At the r2SCAN meta-GGA level, La2Mg17 (#166) shows a Mg–Mg nearest-neighbor distance of 2.96 angstrom and a first-neighbor distance r(La–Mg) of 3.57 angstrom. According to r2SCAN+rVV10, C16H12N2 (#14) has a splitting of the top two valence bands of 0.00 eV.